DFT results

Formula	Symmetry	System	Method	Result
IrN2	P21/c	-	r2SCAN	formation energy 0.29 eV/atom
CoTi4	I4/m	Fe_Co center, 1 out of 5	HSEsol	density of states within about 0.4 eV of the Fermi level 0.823 states/eV per atom